Simulation summary

Task: estimate the optB88-vdW//rev-vdW-DF2 result for the reaction C2* → 2 C* on Ru(0001) (remark: the same calculation in rev-vdW-DF2 missed its lab check).
Answer: energy barrier for the surface reaction from the adsorbed initial state 1.16 eV